Calculations on FeRh₂Se₄ (P1̄) with HSE (remark: doubtful: the cell isn't fully relaxed) yield a calculated band gap of 0.80 eV.

With GW (G0W0 from r²SCAN), we obtain for Sc₃In₃WO₁₂ (R3) a calculated band gap of 4.72 eV.